## ReNbS2Te2, ultrathin sheet, in-plane ε_xx = ε_yy = +2.4%
HSE06 results
remark: doubtful
electron affinity: 3.7 eV

## ordered MoS0.5Se1.5, ultrathin sheet, +3% uniaxial strain along the shortest lattice vector, other dimensions fixed
vdW-DF-cx results
remark: doubtful
electron affinity: 4.0 eV

## GaTe (gallium telluride), ultrathin sheet, in-plane ε_xx = ε_yy = +2%
HSE06@PBE results
electron affinity: 3.6 eV

## PbO (lead oxide), ultrathin sheet, fixed SnO cell
HSE06 results
electron affinity: 1.6 eV